According to optB88-vdW//rev-vdW-DF2, the reaction Ru(CH3C(O)CC(CH3)O)(acac)2* → Ru(acac)2* + CH3C(O)CC(CH3)O* on Ru/Si-terminated CsCl-type RuSi(110) (acac: acetylacetonate) (remark: the same calculation in rev-vdW-DF2 missed its lab check) has an energy barrier for the surface reaction from the adsorbed initial state of 0.44 eV.

At the rev-vdW-DF2 level, the band of the antisymmetric Si-H stretch of SiH2 bonded to I and N (one mode per cell) at the reacting site after the step N-H* + SiH2I2 → N-SiH2I* + HI on β-Si3N4(0001) with NH2 and NH coverages of 6.0 and 6.0 nm⁻² (cell covering 1.5 square nanometres) (remark: the product may have lower forms) shows a mean bond distance of the stretching bonds of 1.490 Å.

According to ωB97M-V//ωB97X-D3(BJ), the gas-phase dissociative ionization e⁻ + TaF5(NMe3) → TaF4(NMe3)⁺ + F + 2 e⁻ (remark: not checked against measurements) has a thermodynamic threshold (T = 0 K) of 12.38 eV.

According to HSE06-D3(BJ)//r2SCAN+rVV10, MoO2Cl2 adsorbed on a full inhibitor layer of aniline (bound by aniline + OH* → C6H6N* + H2O; 3.4 per nm²) on non-crystalline SiO2 with 4.1 surface OH groups per square nanometer (cell footprint 1.45 nm²) (remark: not checked against measurements; one patch of a glass that a learned potential made; the slab has a lower form) has a molecular adsorption energy (negative if bound) of -0.70 eV.

According to HSE06 on r2SCAN geometries, an In atom (neighbours O at 2.09, 2.18, 2.27, 2.28 and 2.40 Å; H at 1.78 Å; nearest metal Zn at 2.92 Å; 1.78 Å from the defect) at interstitial H (charge -1; as H on metal; nearest metals In at 1.8 Å, Zn at 1.9 Å, In at 2.7 Å, Zn at 2.8 Å and Zn at 3.6 Å) in amorphous 5:1:3 indium-gallium-zinc oxide (remark: such values missed their lab check, which had only other elements; a learned potential made the glass; usually not the lowest form at this charge) has a C_Q(¹¹⁵In) of -379 MHz and a η_Q of 0.58.

At the ωB97M(2)//PBE0-D3(BJ) level, the gas-phase reaction GaH2(iBu) → GaH + isobutane (remark: not checked against measurements) shows an enthalpy of activation at 298 K (one step) of 270.7 kJ/mol.

At the r²SCAN level, a Pb(In) center in bixbyite In2O3 (Wyckoff 24d, CN = 6 (O), d_avg = 2.19 Å) (remark: this charge state isn't settled) shows a nearest-neighbor Pb-O distance (charge state 0) of 2.22 Å and a Δr(Pb) from the lattice site, q = 0 of 0.02 Å.

According to r2SCAN on HSE06 geometries, V(La)-N(O) in hexagonal La2O3 (charge +1, spin 1/2, on the O site with 4 La at a mean 2.39 Å, about C1 symmetry, nucleus: La with 7 O at 2.30 to 2.78 Å, 3.73 Å from the atom with the most spin) (remark: the isotropic part lacks core polarization) has a ¹³⁹La isotropic hyperfine coupling constant of 22.4 MHz and a b(¹³⁹La) (A∥ = a_iso + 2b) of 2.53 MHz.